Computed values

Task: estimate the PW91 result for the (100) surface of orthorhombic silver indium sulfide (AgInS$_{2}$) (Pna2$_{1}$) (film 10.5 angstroms in thickness).
Answer: EA 4.8 eV

Task: estimate the HSE06@PBE result for Al substituting for B in a sheet of BN (1 in 16) (remark: doubtful).
Answer: EA 1.7 eV

Q: What does HSEsol give for the (11$\bar{2}$0) surface of trigonal HgCd$_{2}$S$_{2}$Se (P3m1) (film 4.2 angstroms in thickness)?
A: The EA is 3.7 eV.

Q: What does LDA give for a sheet of SnSb2Se2Te2 (R3m) (1 layer) (remark: doubtful)?
A: The EA is 4.5 eV.

Task: estimate the PBE result for the (100) surface of monoclinic ordered Sn$_{0.25}$Si$_{0.25}$Ge$_{0.5}$ (C2/m) (slab thickness 20.5 Å, H-passivated).
Answer: EA 4.3 eV

Task: estimate the PBEsol result for the (110) surface of indium antimonide (InSb) (film 11.5 angstroms in thickness).
Answer: EA 4.0 eV
When it is measured, the electron affinity is 4.59 eV (single crystal, (110) face, photoelectric threshold minus gap).

Task: estimate the PBE result for the (010) surface of monoclinic GaAl$_{2}$As$_{2}$P (Cm) (film 6.0 angstroms in thickness).
Answer: EA 5.0 eV

Task: estimate the PBE result for the (0001) surface of alpha-quartz silica (P3$_{1}$21) (film 5.5 angstroms in thickness).
Answer: EA 4.9 eV
Experiment gives SiO2 (amorphous) an electron affinity of 0.9 eV (298 K).